DFT (r2SCAN) gives an orthorhombic Ca3OSi(011) slab in Imma (top layer half a plane of O, then 2 Ca) a surface energy of 1.25 J/m2.

DFT (r2SCAN) predicts that a tetragonal Nb4NiP(101) slab in P4/mcc (top layer 2 Nb, then NiP) has a surface energy of 2.39 J/m2.

r2SCAN+rVV10 predicts that a trigonal CaLa2Se3(10-12) slab in P-3m1 (top layer CaLa2Se3, then CaLa2Se3) has a surface energy of 0.68 J/m2.

DFT (r2SCAN) predicts that a hexagonal AgAu2In3Y3(10-10) slab in P-62m (top layer half a plane of YAgIn, then In) has a surface energy of 1.27 J/m2.

DFT (r2SCAN) predicts that a tetragonal RhSb2Ti5(100) slab in I4/mcm (top layer Ti, then Sb) has a surface energy of 1.31 J/m2.

DFT (r2SCAN) gives a tetragonal NbPSi(101) slab in P4/nmm (top layer P, then Si) a surface energy of 1.99 J/m2.

DFT (r2SCAN) predicts that an orthorhombic Li3N4Ni4Sr3(101) slab in Immm (top layer half a plane of Sr, then Li) has a surface energy of 0.86 J/m2.

DFT (r2SCAN) predicts that a tetragonal Ga2MgN4Sn(001) slab in I-42m (top layer half a plane of Ga, then 2 N) has a surface energy of 2.84 J/m2.